Compound & Symmetry & Method & Remark & Surface formation energy [J/m²] \\
\hline
(211)-oriented Sr$_2$NbO$_4$ surface & I4/mmm & DFT (r2SCAN) & - & 0.98 \\
(211)-oriented Zn$_5$In$_2$Te$_8$ surface & I$\bar{4}$m2 & r²SCAN+rVV10 & perhaps lowered by a distortion & 0.51 \\